| Crystal | Case | Theory | Remark | Harmonic frequency [1/cm] |
|---|---|---|---|---|
| alpha-cristobalite SiO2 (101) surface carrying 4.9 × 10¹⁴ single silanols/cm² | band of the N-C stretch of CH2 bonded to C and N (mixed with the N-C stretch of CH3 bonded to N; one mode per cell) at the reacting site before the step O-Hf(NEtMe)(OH)2* + H2O → O-Hf(OH)3* + HNEtMe (earlier: Hf(NEtMe)4 binds at O-H and loses NEtMe as HNEtMe, then H2O replaces the grafted group's NEtMe with OH, releasing HNEtMe (twice)), 1.6 nm² supercell | rev-vdW-DF2 | such values missed their lab check in r2SCAN+rVV10 | 1141 |